monoclinic HgS2Zn [Cm, no. 8], sulfur vacancy, Wyckoff position 2a at (0.44, 0, 0.78), chemical potentials most favourable to the defect
functional: r²SCAN with HSE06 band edges
energy of formation for net charge +2 with the electron chemical potential at the VBM: -0.39 eV
energy of formation for net charge 0 with the electron chemical potential at the VBM: 1.16 eV
energy of formation for net charge -1 with the electron chemical potential at the VBM: 3.23 eV
energy of formation for net charge -2 with the electron chemical potential at the VBM: 4.60 eV

orthorhombic Ni2SiY [Pnma, no. 62], neutral yttrium vacancy, in the yttrium-rich limit
functional: r2SCAN
unrelaxed formation energy E_f: 3.81 eV
ΔM_tot: 0.0 μ_B

B4 OZn, lithium interstitial paired with sodium on the zinc site
functional: HSE06
remark: shallow levels aren't counted
only thermodynamically stable charge state: 0 e

cubic Fe11Si5 [Pm-3m, no. 221], (100) face, top layer Fe2Si2, then 4 Fe
functional: r2SCAN
E_vac − EF: 4.0 eV

Ti2In0.5Al0.5N [P63/mmc, no. 194], random-alloy phase
functional: r2SCAN
volume: 14 Å^3/atom

HgZn2S3 [Fdd2], Hg on Zn's site, site 8a at 0 0 0.5, in the growth that favours it most
functional: r²SCAN with HSE06 band edges
energy of formation for net charge +2 with the electron chemical potential at the VBM: 0.77 eV
energy of formation for net charge 0 with the electron chemical potential at the VBM: 0.10 eV

orthorhombic-I HfO2 [Pbca], (010) surface, ending in O over Hf, O and O, from the bulk band edges
functional: r2SCAN
CBM depth below vacuum: 3.1 eV
measured: HfO2 (phase not stated): electron affinity 2.5 eV

Ba4SeS3 [Cmmm], F on Se's site, in the growth that favours it most
functional: r²SCAN+rVV10 with HSE06 band edges
remark: further charges may be stable
ΔHf (EF = E_VBM + Eg/2): -0.77 eV

zinc-blende CdSe, yttrium on the cadmium site, at the defect's most favorable μ limit
functional: r²SCAN+rVV10 with HSE06 band edges
ΔHf (EF = E_VBM + Eg/2): 0.29 eV

Ta1.5V0.5GaC [P63/mmc, no. 194], random-alloy phase
functional: r2SCAN
⟨dNN(Ta–C)⟩: 2.16 Å
⟨dNN(V–C)⟩: 2.06 Å

tetragonal AlFO4Sr3 [I4/mcm, no. 140], (100) face, top layer Sr, then 2 O
functional: r2SCAN
depth of empty surface states below the conduction band minimum: 1.54 eV
mean in-plane tensile surface stress: 0.8 N/m

tolovkite (IrSSb) [P213, no. 198], (111) face, top layer 3 S, then Sb, from the bulk band edges
functional: HSE06
CBM depth below vacuum: 4.3 eV

Y0.762Hf0.238NiAl [P-62m, no. 189], random-alloy phase
functional: r2SCAN
mixing enthalpy: 14.6 meV/atom
solid-solution interaction parameter W: 0.241 eV per shared site
density: 6.24 g/cc
excess volume relative to Vegard's law: -0.2 %

Ta0.75Mn0.25B2 [P6/mmm], random alloy
functional: r2SCAN
formation energy per atom: -0.6 eV per atom

trigonal CaIr2P2 [P3221, no. 154], oxygen on the phosphorus site
functional: r²SCAN with HSE06 band edges
charge-state transition level (0/-) referenced to the VBM: 0.01 eV
charge-state transition level (0/-) under the CBM: 0.72 eV

HgIn4P4S [R3m], F on S's site, in the growth that favours it most
functional: r²SCAN+rVV10 with HSE06 band edges
remark: further charges may be stable
energy of formation for net charge +1 with the electron chemical potential at the VBM: 0.10 eV
energy of formation for net charge -1 with the electron chemical potential at the VBM: 2.38 eV

monoclinic Bi2O10Te2W [C2/c, no. 15], nitrogen on the oxygen site, 8f site at (0.22, -0.0, 0.45)
functional: r²SCAN+rVV10 with HSE06 band edges
no. of unpaired e⁻ (charge +3): 0.00
no. of unpaired e⁻ (charge +2): 1
no. of unpaired e⁻ (charge +1): 0.00
no. of unpaired e⁻ (charge -1): 0.00

cubic GaSiV6 [Pm-3, no. 200], (111) face, top layer half a layer of Si, then 3 V
functional: r2SCAN
surface energy γ: 2.5 J m-2

tetragonal AlPS4 [P-42c, no. 112], fluorine on the sulfur site
functional: r²SCAN+rVV10 with HSE06 band edges
no. of unpaired e⁻ (charge +1): 0.00
no. of unpaired e⁻ (charge 0): 1
no. of unpaired e⁻ (charge -1): 0.00

alpha-AgI3O8, samarium on the silver site, 2b site (0.5, 0, 0.03)
functional: r²SCAN with HSE06 band edges
remark: further charges may be stable; 4f levels left out
charge-state transition level (2+/0) referenced to the VBM: 1.92 eV
charge-state transition level (2+/0) under the CBM: 1.81 eV

FeB4 [Pnnm], (010) surface, ending in half a plane of Fe over B
functional: r2SCAN
surface energy γ: 3.3 J m-2

Ti5MoC6 [C2/m], (131) surface, ending in Ti5MoC6 over Ti5MoC6
functional: r2SCAN
displacement of surface titanium atoms away from the middle of the slab: -0.09 Å
displacement of surface carbon atoms away from the middle of the slab: 0.02 Å
displacement of surface molybdenum atoms away from the middle of the slab: -0.18 Å

valentinite (O3Sb2), europium on the antimony site, at the defect's most favorable μ limit
functional: r²SCAN with HSE06 band edges
remark: further charges may be stable
energy of formation for net charge +2 with the electron chemical potential at the VBM: 1.57 eV
energy of formation for net charge 0 with the electron chemical potential at the VBM: 1.33 eV
energy of formation for net charge -1 with the electron chemical potential at the VBM: 2.85 eV

stibivanite-2O (O5Sb2V), (010) face, top layer O, then Sb
functional: r²SCAN+U
displacement of surface oxygen atoms away from the middle of the slab: 0.01 Å

monoclinic Ba2BiO6Sb [C2/m, no. 12], oxygen vacancy, 4i site at (0.27, 0, 0.21), under the growth conditions most favorable for the defect
functional: r²SCAN with HSE06 band edges
ΔHf (EF = E_VBM + Eg/2): 1.26 eV

cubic Y2O3 [Ia-3], vacancy of O next to a vacancy of Y
functional: HSE06
remark: the host may rearrange around v_O–v_Y(+2)
metastable charge-state transition level (2+/+) referenced to the VBM: 1.60 eV
metastable charge-state transition level (2+/+) under the CBM: 4.06 eV

monoclinic MnS2 [P21/m, no. 11]
functional: r²SCAN+rVV10
geometric thickness of one layer (without vdW radii): 2.70 Å
single-layer strain on separation from the parent crystal: 0.0 %
bulk interlayer spacing: 5.77 Å
distance of closest approach between atoms of different layers: 3.63 Å

monoclinic Ba2S4Ti [P21/m, no. 11], chromium on the titanium site
functional: r²SCAN+rVV10 with HSE06 band edges
E_ZPL (hole capture, initial charge -1): 2.32 eV
E_rel (h⁺ capture at q = -1): 0.58 eV
average phonon energy ⟨ħω⟩ for hole trapping at a defect of charge -1: 34 meV
Huang–Rhys factor (lower bound) for hole capture in the -1 charge state: 17.0
classical barrier height Eb for nonradiative h⁺ capture at q = -1: 1.32 eV
PL band maximum ħω_max for radiative capture of a VBM hole in charge state -1: 1.74 eV

kesterite Ag2GeSe4Zn, strontium on the silver site, direct coordinates 0 0.5 0.25, Wyckoff symbol 2c
functional: HSE06
charge-state transition level (+/0) referenced to the VBM: 1.25 eV
charge-state transition level (+/0) under the CBM: 0.01 eV

Fe3CoAl4 [P4/mmm], (100) surface, ending in Fe3Co over 4 Al
functional: r2SCAN
E_vac − EF: 4.3 eV

Sc2Te3 [Fddd], Zr on Sc's site, site 16g at 0.12 0.12 0.04
functional: HSE06
charge-state transition level (+/0) referenced to the VBM: 0.61 eV
charge-state transition level (+/0) under the CBM: 0.00 eV

bronze-phase O2Ti, hydrogen interstitial, at the defect's most favorable μ limit
functional: r²SCAN with HSE06 band edges
remark: further charges may be stable
ΔHf (EF = E_VBM + Eg/2): -0.44 eV